Simulation summary

At the PET-OMAD-S (machine-learned potential) level, monoclinic YBS3 (C2/m) (+2.25% (001) biaxial strain) shows a strain energy of 6.916 meV atom⁻¹ and a mean in-plane normal stress in the tension-positive convention of 2.529 GPa.